{"compound": "Sr₂Mg₁₂Sn₇", "space_group": "P6̄, No. 174", "method": "r²SCAN", "modulus of rigidity [GPa]": 27.6, "Young modulus [GPa]": 69.0, "Poisson ratio": 0.25, "density [g cm⁻³]": 4.03, "bulk modulus [GPa]": 45.7, "universal anisotropic index": 0.25}
{"compound": "Mn2TiSe3", "space_group": "Pm", "method": "r²SCAN+rVV10", "modulus of rigidity [GPa]": 21.6, "Young modulus [GPa]": 55.5, "Poisson ratio": 0.28, "density [g cm⁻³]": 5.38, "bulk modulus [GPa]": 41.2, "universal anisotropic index": 1.2}
{"compound": "YB₂C", "space_group": "Pbam, No. 55", "method": "r²SCAN", "modulus of rigidity [GPa]": 148, "Young modulus [GPa]": 350, "Poisson ratio": 0.18, "density [g cm⁻³]": 4.73, "bulk modulus [GPa]": 179, "universal anisotropic index": 0.30}
{"compound": "C14H14S2", "space_group": "P21", "method": "r²SCAN+rVV10", "modulus of rigidity [GPa]": 3.7, "Young modulus [GPa]": 9.9, "Poisson ratio": 0.34, "density [g cm⁻³]": 1.35, "bulk modulus [GPa]": 10.2, "universal anisotropic index": 1.8}